{"formula": "PdSb₂ (palladium diantimonide)", "sg": "#205", "xc": "DFT (LDA)", "electronic density of states near the Fermi level (within about 0.4 eV) [states/eV per atom]": 0.340}
{"formula": "ordered Ga₀.₅Al₀.₅N", "sg": "#160", "xc": "PET-OMat-S+D3(BJ) (machine-learned potential)", "mean atomic volume [Å³/atom]": 11}
{"formula": "NbMoGe4", "sg": "P4/mmm", "xc": "DFT-PBE", "heat of formation [eV atom⁻¹]": -0.2}
{"formula": "SnZnS₂", "sg": "#115", "xc": "DFT-HSE06", "calculated energy gap [eV]": 0.6}